Crystal, Space group, System, Method, Remark, Result
MnSe, P63/mmc, spins 90° spiral, HSE06, -, largest atomic spin magnetic moment 4.325 μB
Sc6TeSe, Amm2, -, r2SCAN, -, DOS within ~0.2 eV of E_F 1.063 states/eV per atom
InAl7N2P6, Pmm2, -2.4% uniaxial strain along [010], GFN1-xTB (tight binding), -, atomic volume 20 Å³ per atom
C18H8N4Te2, C2/m, -, rVV10, -, E_f 0.1 eV per atom
BaNiPdP4, I-4m2, -, SevenNet-l3i5 (machine-learned potential), -, G_Hill 30.93 GPa; VRH Young's modulus 84.08 GPa; elastic modulus C11 148.7 GPa; elastic modulus C12 72.64 GPa; elastic modulus C13 78.80 GPa; elastic modulus C33 139.0 GPa
Au5Sn4Bi, P3m1, -, LDA+SOC, doubtful: it includes the strain energy of another functional's geometry, E_f 0.0 eV per atom
MgHg3STe3, R3m, -, PBEsol, -, atomic volume 32 Å³ per atom
I2Br, C2, +0.5% [100] uniaxial strain, r²SCAN+D3(BJ), -, a 7.054 angstrom; unit-cell edge length b 5.555 angstrom; unit-cell parameter c 12.73 angstrom; mass density 4.551 g cm⁻³; average nearest-neighbor distance ⟨d_NN⟩ 2.757 angstrom; shortest I nearest-neighbour distance 2.713 angstrom
Zr3TiO8, Cmmm, -, PBEsol, -, compression modulus 214 GPa
MgCdZnHgTe4, Pmm2, -2% [010] uniaxial strain, TASK, -, calculated band gap 1.6 eV
Cd5Zn3Se6Te2, R3m, -, Stillinger-Weber (force field), without LO-TO splitting, highest phonon wavenumber at q = 0 (without LO–TO splitting) 312 cm-1
SnSSe, P63mc, "biaxial ε_∥ = +2%, (0001) plane", r²SCAN+D3(BJ), without LO-TO splitting, highest phonon wavenumber at q = 0 (without LO–TO splitting) 317 cm-1
Ca2Rh, I4/mmm, -, r2SCAN, -, DOS within ~0.2 eV of E_F 0.502 states/eV per atom; total-energy difference E − E_Fm-3m -76.15 meV per atom
CrAu2, I4/mmm, -1.2% [001] uniaxial strain, r²SCAN+rVV10, -, DOS within ~0.4 eV of E_F 0.514 states/eV per atom; largest atomic spin magnetic moment 3.765 μB; orbital moment m_orb of the most strongly magnetic element -0.040 μB; strain energy 1.288 meV per atom; axial stress under uniaxial loading (tensile positive) -2.056 GPa
CrRh3, Pm-3m, spins parallel, r2SCAN, -, DOS within ~0.4 eV of E_F 1.018 states/eV per atom; spin polarisation in the vicinity of the Fermi level 23.98 %; largest atomic spin magnetic moment 2.696 μB
SrPbSCl2, P2/m, fixed SrCaSCl2 cell, HSE06, -, calculated band gap 3.1 eV